formula & symmetry & system & functional & remark & result \\
\hline
AlMe2(OiPr) adsorbed on fluorinated bixbyite Y2O3(111), with 3.1 bridging F per nm² & - & coverage 0.52 × 10¹⁴ cm⁻², molecular state & r²SCAN+rVV10 & not checked against measurements; counts from the monomer, though the vapour can be largely dimers & adsorption energy, defined as E(adsorbate/surface) − E(surface) − E(free adsorbate) -3.40 eV \\
aqueous scission of the Si-Si bond in SiH$_2$-Si by F⁻ together with NH$_4$⁺ on the edge of a 10-atom silicon cage terminated with H, a cluster model of Si (100) & - & 3 additional explicit water molecules, 1 M preassociated etchant, associative pathway & ωB97M-V/C-PCM//B3LYP-D4 & this method missed its lab check & overall free-energy barrier ΔG‡ (25 °C, largest climb from the reactants or any earlier minimum) 96.6 kJ/mol; log10(k$_{Eyring}$/s⁻¹) per bond at 25 °C with 1 mol/L pre-associated etchant -4.1 \\
TaSi2 & P6222 & Re migration by the vacancy mechanism, on Ta's site, paired with a vacancy of Ta & PBEsol on r²SCAN geometries & not checked against measurements; an upper bound; activation energies built on it missed their lab check & migration energy along [001] 5.82 eV; upper bound on the migration barrier for three-dimensional diffusion 6.00 eV; maximum saddle-point energy of the dopant-moving jumps, with the lowest dopant–vacancy pair as zero 5.65 eV \\
diffusive transport of tantalum along the Σ3[1-10](111) symmetric tilt GB in molybdenum (bcc) & - & - & PBEsol & the same calculation in r2SCAN missed its lab check & relative energy of substitutional Ta, referenced to the most stable Ta state there 0.00 eV; energy of the Ta_Mo–V_Mo pair relative to the most stable Ta state there 0.88 eV; relative stability of the Ta interstitial/interstitialcy (energy above the lowest-energy Ta state there) 0.97 eV \\
Re on Nb's site in amorphous Ni60Nb40 & - & mean over sites & r2SCAN & not checked against measurements; a learned potential made the glass; only 2 sites gave a value & formation energy of the substitutional atom, bulk Re and Nb references 0.37 eV \\
2H-MoSe2 & P63/mmc & I on Se's site, in the growth that favours it most, with chemical potentials relative to the elements of -1.06 eV for I and -1.13 eV for Se & r²SCAN+rVV10 with HSE06 band edges & not converged with the cell's size; not checked against measurements & energy of formation for net charge 0 with the electron chemical potential at the VBM 1.98 eV \\
wurtzite ZnO & - & vacancy–silver complex (V$_{Zn}$–Ag$_{Zn}$), M$_{tot}$ = 0 μ_B at q = -1, M$_{tot}$ = 1 μ_B at q = -2 & DD-r²SCAN & a lower electronic state was found; from an extrapolated curve; such barriers missed their lab check, and real ones can be far lower & classical barrier for hole capture at charge state -2 (configuration-coordinate diagram) 0.36 eV \\
attack of aqueous HF on SiH(SiH$_3$)F–H (molecular model of Si) with Si–H bond rupture & - & associative attack at 1 molar etchant, with 3 more water molecules included explicitly & r²SCAN-D4/SMD//B3LYP-D4 & this method missed its lab check; in ωB97M-V/SMD it lies below a neighboring minimum, so is no barrier from that side & ΔG at 25 °C from the separated reactants to the first transition state (Si–F bond formation with hydrogen transfer) 22.7 kJ/mol \\
amorphous ternary oxide containing indium and gallium in a mole ratio of 3 to 1 & - & O atom (bonded to 3 In and 1 Ga at 1.87 to 2.46 Å), defect-free, melt-quenched sample 7 & HSE06 on r²SCAN geometries & such values missed their lab check; a learned potential made the glass; the sign means little, as η is near 1 & C_Q(¹⁷O) -2.64 MHz \\
interstitial H near the interface of GeO2 on Ge(001) & - & 0.3 Å into the amorphous GeO2 from interface 1, bonded to 1 O at charge +1, bonded to 1 Ge at charge -1 & HSE06 & one site in one model; one charge is only metastable; includes a wider rearrangement of the stack; the H stays a proton, with its electrons on the stack's own atoms; not converged with the cell's size; this method missed its lab check; includes rebonding & optical (vertical) transition level ε$_{opt}$(0→-1) above the valence band edge of Ge 0.53 eV; structural relaxation energy after vertical charging, q = 0 to q = -1 0.62 eV; ΔQ (0/-1) 24.3 amu^½ Å \\
monoclinic ZrO2 & P21/c & C on O's site next to Cl on O's site, charge +3, on the O site with 3 Zr at 2.05 to 2.16 Å & r2SCAN & - & QTAIM charge of a single Zr atom 1.9 Å away from the defect centre 2.53 e; QTAIM charge of a single Zr atom 2.3 Å away from the defect centre 2.59 e; avg. Bader charge (2 O sites, 2.4 Å from defect center) -1.28 e; QTAIM charge of a single Zr atom 2.6 Å away from the defect centre 2.56 e; QTAIM charge of a single O atom 2.6 Å away from the defect centre -1.33 e; mean net Bader charge of 2 oxygen atoms located 2.9 Å from the center of the defect (algebraically lower of 2 site types there) -1.33 e \\
2H-MoS2 & P63/mmc & C on S's site next to N on S's site, 2H polytype, at the measured lattice, charge -1, C3v symmetry, local vibrational mode: the 4th highest of 4, mostly of atoms other than the defect's N and C, in a phonon gap & r2SCAN & its lab check passed, but had no case like this & ¹²C→¹³C isotope shift of the harmonic frequency for the defect's C atom -0.3 cm⁻¹ \\
solution-phase reaction HCl + Sn(OH)(OSnOH) → SnCl(OH) + Sn(OH)$_2$ (solvent: water) & - & in pure water, 1 M undissociated molecules, continuum solvation only & LC-ωPBE-D3(BJ)/SMD//B3LYP-D4 & checked against only a few measurements & ΔG$_{rxn}$ at 25 °C -74.8 kJ/mol \\
subsurface interstitial H under the Ru(10-11) surface & - & the most weakly bound atom of an adsorbed layer of 15.1 H atoms/nm² (10 per cell), with the others left on the surface, most stable site 2.15 to 4.3 Å deep & rev-vdW-DF2 & - & H local vibrational mode (LVM) frequency, lowest of three, host frozen 805 cm⁻¹; middle of three vibrational eigenfrequencies with only the H atom free to move 923 cm⁻¹; ν$_{max}$(H) (highest of 3 modes, fixed host) 926 cm⁻¹ \\
In$_2$O$_3$ (amorphous) & - & O atom (bonded to 4 In; 2.73 Å from the defect) at an O vacancy with one H 2.5 Å away (charge -1; as H on metal; the missing O was bonded to 3 In; the metals nearest to the vacant site are In at 1.7 Å, In at 2.0 Å, In at 2.5 Å, In at 3.3 Å and In at 4.0 Å) & r2SCAN & such values missed their lab check; a learned potential made the glass; it may ionize in a larger cell; metals trap two of the electrons, and in HSE06 such forms are almost never as stable as charge +1 & C_Q(¹⁷O) -2.17 MHz; η (EFG) 0.85 \\
gadolinium-doped HfO$_2$ in the polar Pca2_1 phase, Gd on 6.25% of cation sites with compensating V_O on 1.56% of O sites & - & coherent with the (111) plane of the polar phase at -2% biaxial strain, in its own most stable orientation, one SQS supercell (Hf$_{30}$Gd$_2$O$_{63}$) & r2SCAN & not checked against measurements; 4f levels left out & calculated energy gap (counting any defect levels) 3.84 eV \\
hydroxylated α-Al2O3(0001), with 5.1 terminal OH and 5.1 bridging OH per nm² & - & C atom (bonded to 2 H, O and C) of intact adsorbed EtOH, coverage 0.73 per nm² & r²SCAN ΔSCF on r²SCAN+rVV10 geometries & a bond of the surface opens & C 1s core ionization energy (relative to the vacuum level of the surface with no adsorbate, calibrated using one experimental peak) 293.33 eV \\
single Ga adatom on the Hf(0001) surface & - & - & transition-state theory on RPBE with PBEsol's prefactor & the same calculation in r2SCAN+rVV10 missed its lab check on barriers; the slab's magnetism may be an artefact & hopping rate per path in the easiest direction at 25 °C 6.6e+08 s⁻¹; hopping rate per path in the easiest direction at 100 °C 3.7e+09 s⁻¹; hopping rate per path in the easiest direction at 250 °C 2.7e+10 s⁻¹; hopping rate per path in the easiest direction at 400 °C 8.1e+10 s⁻¹ \\
amorphous In-Ga-Zn-O (In:Ga:Zn = 3:2:1) & - & Ga atom (bonded to 5 O at 1.86 to 2.20 Å), defect-free, melt-quenched sample 8 & r2SCAN & such values missed their lab check; a learned potential made the glass; the sign means little, as η is near 1 & NQCC C_Q for Ga-71 3.2 MHz; η (EFG) 1 \\
amorphous Al2O3 on monolayer MoS2 & - & Mo atom (bonded to 5 S at 2.36 to 2.38 Å; 2.3 Å from the defect's centre; 3.0 Å into the monolayer MoS2 from the other interface) at an S vacancy (charge -1; spin moment 1 μB; 1.6 Å into the monolayer MoS2 from the interface) in a stack & PBEsol ΔSCF on HSE06+D3(BJ) geometries & atoms' shifts narrowly missed their lab check; one small model of the interface & Mo 3d binding-energy shift excluding final-state screening, vs. the same atom with no defect -0.56 eV \\
orthorhombic iridium silicide IrSi & Pnma, orthorhombic & P$_{i}$ migration, P substitutional on a Si site by kick-out in the ground state, highest saddle of [010] migration, P coordinated by 5 Ir + 3 Si, host Si atoms off their lattice sites & r2SCAN & - & lower vibrational energy ħω of P perpendicular to the migration path (host atoms fixed) 42 meV; vibrational quantum of P for the higher of two modes orthogonal to the reaction coordinate (rigid host) 50 meV \\
HfO$_2$, tetragonal, S.G. P42/nmc, cation sites 3.12% Ca and 3.12% Mo & - & no applied stress, one SQS realization with cell contents Hf$_{30}$CaMoO$_{64}$ & r²SCAN+rVV10 & - & mean atomic charge of Ca from Bader analysis 1.59 e; mean atomic charge of Hf from Bader analysis 2.74 e; mean atomic charge of Mo from Bader analysis 2.80 e; mean atomic charge of O from Bader analysis -1.35 e \\
α-cristobalite SiO2(101) with 4.9 NH2 per nm² & - & etch step (*O)3Si(NH2) + HCl(g) → (*O)2SiCl(NH2) + *OH (HCl breaking the Si-O back bond), 1.63 nm² cell & rev-vdW-DF2//r²SCAN+rVV10 & r2SCAN+rVV10 missed its lab check on barriers; a higher saddle may lie on the way; a proton is already shared or passed in the adsorbed state; the surface is metastable, as it has a lower form & reaction barrier measured from the adsorbed initial state 1.75 eV \\
β-Ga$_2$O$_3$ & C2/m, monoclinic & lithium–iron complex (Li$_{Ga}$–Fe$_{Ga}$), charge -1, spin 2, on the Ga site with 4 O at a mean 1.84 Å and the Ga site with 6 O at a mean 2.00 Å, about C1 symmetry, nucleus: O with 2 Ga at 1.84 to 1.85 Å and 1 Fe at 1.93 Å, 1.93 Å from the atom with the most spin & HSE06 & - & ¹⁷O HFC principal value A$_{ii}$ (lowest in magnitude) -11.9 MHz; ¹⁷O A-tensor eigenvalue of intermediate magnitude -15.8 MHz; principal component of A(¹⁷O) with the largest absolute value -18.1 MHz; core-polarization contribution to the ¹⁷O isotropic hyperfine coupling constant 2.20 MHz \\